r²SCAN run on ScRuSn in I4/mmm finished: formation energy from the elements = -0.7 eV/atom
r²SCAN run on Y₂Si in Cmcm, no. 63 finished: formation energy from the elements = -0.6 eV/atom
r²SCAN run on tin disulfide in I4̄2d, no. 122 finished: formation energy from the elements = -0.4 eV/atom; vs lab value: SnS2 (P-3m1): formation enthalpy = -167 kJ/mol (298 K)
HSE run on CdSb₂S₄ in C2/m, no. 12 finished: formation energy from the elements = -0.4 eV/atom
r²SCAN run on Ta₃B₄ in Immm, no. 71 finished: formation energy from the elements = -0.8 eV/atom
r²SCAN run on LiGeBO₄ in I4̄, no. 82 finished: formation energy from the elements = -2.3 eV/atom
r²SCAN+rVV10 run on MgAlCrS4 in Pnma finished: formation energy from the elements = -1.3 eV/atom
r²SCAN+rVV10 run on GaBa₂GeN in P2₁/m, no. 11 finished: formation energy from the elements = -0.8 eV/atom
r²SCAN+rVV10 run on KCuS in Pnma finished: formation energy from the elements = -0.8 eV/atom
r²SCAN+rVV10 run on SnHgCuAgS₄ in I4̄, no. 82 finished: formation energy from the elements = -0.3 eV/atom
r²SCAN run on NbMo3 in Immm finished: formation energy from the elements = -0.1 eV/atom
rev-vdW-DF2 run on AuAsS in Pca2₁, no. 29 finished: formation energy from the elements = -0.1 eV/atom
r²SCAN run on RhSr₂C₂ in P3̄m1, no. 164 finished: formation energy from the elements = -0.3 eV/atom
r²SCAN run on La2Ni3Ga in R-3m finished: formation energy from the elements = -0.3 eV/atom
r²SCAN+U run on GaCuF₆ in R3̄, no. 148 finished: formation energy from the elements = -2.2 eV/atom
r²SCAN+rVV10 run on Sb₈Te₉ in R3̄m, no. 166 finished: formation energy from the elements = -0.1 eV/atom
PBE0 run on SrSc2O4 in Cmcm finished: formation energy from the elements = -3.5 eV/atom
r²SCAN+rVV10 run on ZnNiBa₂ in Amm2, no. 38 finished: formation energy from the elements = 0.0 eV/atom
r²SCAN run on Pb₅Tl₇ in Pmm2, no. 25 finished: formation energy from the elements = 0.0 eV/atom
GGA-PBEsol run on Ba3Lu2O6 in I4/mmm finished: formation energy from the elements = -3.1 eV/atom
HSE run on Zn₂CdS₃ in Cc, no. 9 finished: formation energy from the elements = -0.9 eV/atom
r²SCAN run on Pt₆SrAs₂ in Pa3̄, no. 205 finished: formation energy from the elements = -0.5 eV/atom
r²SCAN run on BiNbTi₂ in P4/mmm, no. 123 finished: formation energy from the elements = -0.2 eV/atom
r²SCAN run on Co₂ScSi₂ in I4/mmm, no. 139 finished: formation energy from the elements = -0.7 eV/atom